GGA-PBEsol predicts that a sheet of Ga4Se3S has a formation energy from the elements of -0.57 eV per atom.